crystal, system, method, remark, result
free-standing (100) slab of cubic (Fm-3m) ZrO₂ with 5 cation layers, "clean surface, symmetry-constrained", r2SCAN+rVV10, not checked against measurements; keeps its phase only while its symmetry is held, "average Bader charge per cation in cation layer 1 from each surface, both sides averaged 2.60 e; average Bader charge per cation in cation layer 2 from each surface, both sides averaged 2.69 e; average Bader charge per cation in cation layer 3 from each surface, both sides averaged 2.71 e"
isolated slab with 2 metal-atom layers built from bulk ferroelectric Pca21 Hf₀.₅Zr₀.₅O₂ in the (111) orientation, "polar axis: c, ordering: alternate Hf and Zr planes, adsorbate loading per face: 4 H₂O per 45 Å²", r2SCAN+rVV10, not checked against measurements, mean Bader charge of the cations in cation layer 1 from the face the polarization points toward 2.67 e; mean Bader charge of the cations in cation layer 2 from the face the polarization points toward 2.68 e
free-standing (001) slab of antipolar orthorhombic (Pbca) HfO₂ with 6 cation layers, "Miller indices referred to a 10.0 × 5.2 × 5.0 Å cell, under -1.5% biaxial strain, clean surfaces", r2SCAN+rVV10, not checked against measurements, "average Bader charge per cation in cation layer 1 from each surface, both sides averaged 2.58 e; average Bader charge per cation in cation layer 2 from each surface, both sides averaged 2.64 e; average Bader charge per cation in cation layer 3 from each surface, both sides averaged 2.65 e"